r2SCAN run on Ni at the Σ5 (310)[001] symmetric tilt grain boundary in fcc Cu, substituting for Cu, 4.95 solute atoms per nm² (remark: the solute's site lies off the boundary plane) finished: shortest Ni-Cu distance = 2.42 Å, Bader charge of the Ni solute = -0.07 e, expansion normal to the boundary, relative to the clean one = -0.03 Å